Computed values

compound  space group  system  functional  remark  result
BaPb2Te3  C2/m  -  DFT-r2SCAN  -  V/N 37.9 A^3/atom
Rh2ThB2C  #139  (100)-oriented surface, t_film = 3.8 Å  DFT-r2SCAN  -  E_vac − EF 4.13 eV
Co2La  #191  -  PBEsol+DMFT  -  largest paramagnetic-state d-shell local moment at long times 0.521 μ_B; max. d-shell μ_inst 1.517 μ_B; quasiparticle mass renormalisation 1.905
AgIrZrSc  #216  (110)-oriented surface, t_film = 4.7 Å  SG4  -  DOS within ~0.2 eV of EF 1.006 states/eV per atom
PbKP  #186  -  DFT-PBEsol  -  calculated smallest direct gap 0.730 eV
Co5RhRu2  #156  -  DFT-HSE06  doubtful: it includes the strain energy of another functional's geometry  enthalpy of formation 0.08 eV/atom
GaAl3P2Sb2  Cm  -  TM  doubtful  conduction-band effective mass 0.34 m_e
CSiGe2  #31  -  DFT-HSE06  doubtful: it includes the strain energy of another functional's geometry  enthalpy of formation 0.35 eV/atom
AlZnNO  #29  (100)-oriented surface, t_film = 8.2 Å  DFT (LDA)  -  calculated smallest direct gap 1.908 eV
SnTiS2Se2  #8  S_Ti (q = 0), 36-atom supercell  DFT-HSE06  doubtful: the average over energy may be far from the value at the Fermi level itself, and can even change the other way  DOS within ~0.4 eV of EF 0.053 states/eV per atom
SnCoGe  F-43m  -  DFT (LDA)  -  DOS within ~0.4 eV of EF 0.602 states/eV per atom
NiPt4Fe5  #47  (110)-oriented surface, t_film = 8.6 Å  DFT-HSE06  -  E_vac − EF 4.83 eV
CuCo4  #87  (101)-oriented surface, t_film = 8.9 Å  DFT-PBEsol  -  net magnetization 1.35 μB/atom
Co3Si  #225  Si_Co (q = 0) (next to 4 Co and 4 Si), 32-atom supercell  DFT-r2SCAN  -  DOS within ~0.4 eV of EF 0.688 states/eV per atom; spin polarisation of the electronic states near the Fermi level -51.90 %; total spin moment per cell 30.37 μ_B; maximum spin magnetic moment on a single atom 1.725 μ_B
Sn2Pd9Hf  #123  As_Sn, substitution level 1/4  DFT (LDA)  doubtful: it includes the strain energy of another functional's geometry  energy of substitution 1.47 eV
Ga2In3Te5  #139  (110)-oriented surface, t_film = 9.1 Å  r²SCAN+SOC  doubtful  DOS within ~0.2 eV of EF 0.400 states/eV per atom